| formula | space group | case | theory | remark | result | expt. |
|---|---|---|---|---|---|---|
| 1.4-nm HfO2/0.8-nm SiO2 dielectric stack with NbN top electrode (1 Al at cap plane, 3 N at oxygen plane, 4 W at contact plane, 4 C at second plane) | - | - | GGA-PBE | - | work of separation 7.21 J/m² | - |
| PbHg(BO3)2 | R-3 | - | r²SCAN+rVV10 | - | hole mass in the heaviest direction 2.42 mₑ; holes' distance to the next band at their edge 0.78 eV; electrons' least distance to the next band, among the states near their edge 3.32 eV; holes' least distance to the next band, among the states near their edge 0.48 eV | - |
| Cu2GaAlO4 | C2/m | - | HSE | - | magnetic moment 0.00 μB/atom | - |
| Li4Cr2O5 | C2/m | - | a learned potential, on a structure that the potential relaxed and DFT didn't | - | volume by a learned potential, on a structure that it relaxed and DFT didn't 8.37 Å³ per atom; formation energy by a learned potential, on a structure that it relaxed and DFT didn't -2.286 eV per atom; energy above rivals by a learned potential, on a structure that it relaxed and DFT didn't 27 meV per atom | - |
| KAlF4 | P4/mbm | - | r²SCAN | - | magnetic moment 0.00 μB/atom | - |
| Al3InAs2Sb2/AlGa3Sb4 (cation first, ε = +0% in AlGa3Sb4) | - | - | GGA-PBEsol | - | size of the barrier's strain 1.84 % | - |
| alluaudite-type Na3In2(PO4)3 | - | - | r²SCAN | - | formation energy -2.36 eV/atom | - |
| TiO2 | P4/nmm | - | r²SCAN+D4 | - | magnetic moment 0.00 μB/atom | - |
| rhombohedral SbI3 | R-3 | - | r²SCAN+D4 | - | density 4.94 g/cm³; energy above competing phases -119 meV/atom | density = 4.92 g/cm³ (rhombohedral, 298 K) |
| Ca2LaPt | Pnma | - | GGA-PBE | - | volume 31.7 Å³/atom | - |
| ScAu4 | I4/m | (211) surface | r²SCAN+rVV10 | - | surface energy 1.71 J/m2 | - |
| CuMgF4 | Cmmm | - | r²SCAN, with faces that a learned potential relaxed and DFT didn't | - | formation energy of a 5 nm particle, from slabs that a learned potential relaxed and DFT didn't -2.739 eV per atom | - |
| C in Al22Ga24In2N48 at +0.6% strain | - | - | HSE (32% exact exchange) | - | energy over the unstrained binaries 27 meV per cation | - |
| Na3La2Th | P-3m1 | - | BEEF-vdW | - | calculated band gap 0.00 eV | - |
| Cu on Ru(0001) at 100 Pa and 80 °C | - | - | PBE | counted from water less hydrogen | energy of adsorbed O 0.66 eV | - |
| Ni2ZnGe | Fm-3m | - | r²SCAN | - | calculated band gap 0.00 eV | - |